{"compound": "Ba2MoO5", "space_group": "P1, triclinic", "method": "r²SCAN shifted to the HSE06 gap", "direct absorption onset at α = 1 μm⁻¹ [eV]": 3.75, "calculated E_onset − E_g [eV]": 0.17, "direct absorption onset at α = 10 μm⁻¹ [eV]": 4.17, "direct optical absorption coefficient α at λ = 589 nm [per μm]": 0.00, "η_max of an ideal 0.5 μm thick solar cell (direct transitions only) [%]": 0.4}
{"compound": "Ba2HgF6", "space_group": "Immm, orthorhombic", "method": "r²SCAN shifted to the HSE06 gap", "direct absorption onset at α = 1 μm⁻¹ [eV]": 5.72, "calculated E_onset − E_g [eV]": 0.64, "direct absorption onset at α = 10 μm⁻¹ [eV]": 6.01, "direct optical absorption coefficient α at λ = 589 nm [per μm]": 0.00, "η_max of an ideal 0.5 μm thick solar cell (direct transitions only) [%]": 0.0}